| Crystal | Symmetry | Case | Functional | Remark | Result |
|---|---|---|---|---|---|
| ordered In0.75Al0.25Sb | Amm2 | neutral Al_{In} center (site 2 of 2), relative to the pure elements, supercell of 32 atoms | HSE | doubtful: it includes the strain energy of another functional's geometry | formation energy -0.06 eV |
| YAgAl2 | C2/m | neutral V_{Al} center, periodic cell with 36 atoms | r²SCAN | - | density of states within about 0.4 eV of the Fermi level 0.497 states/eV per atom |